First-principles data

Compound & Symmetry & Method & Remark & Bulk modulus [GPa] \\
\hline
ReAlPb & I4mm & WC & - & 137 \\
TiCuZnAl & F-43m & hybrid DFT (HSE06) & - & 124 \\
Al3PAsSb & Cm & SevenNet-0 (machine-learned potential) & - & 65 \\
La2Au3Ga & Pmm2 & PET-OMAD-S (machine-learned potential) & doubtful: it relaxed to a cell whose proportions differ from the given one's by over 8% & 75 \\
Ba2La2TeS3 & Cm & DFT-PBEsol & - & 58 \\
NaLi2P & R3m & PET-OMat-S (machine-learned potential) & - & 25 \\
ZrSn2O6 & P-31m & SevenNet-l3i5 (machine-learned potential) & - & 181 \\
TiSi3C4 & Amm2 & DFT-PBEsol & - & 203 \\
Ag8Ga & I4/mmm & DFT-PBEsol & - & 117 \\
Ta4Ru3 & P6/mmm & PET-OMat-S (machine-learned potential) & - & 221 \\
ZnAlPSe & R3m & DFT-PBEsol & - & 76 \\
Mg2GeSiAs4 & I-4 & hybrid DFT (HSE06) & - & 63 \\
CoInO4 & P21/c & DFT-PBEsol & - & 126 \\
In6P3NSb2 & P3m1 & DFT-PBEsol & - & 59 \\
Ca2PtIn & P4/mmm & PET-MAD-S 1.6 (machine-learned potential) & - & 50 \\
CsClBr6 & R-3m & DFT-PBEsol & - & 10 \\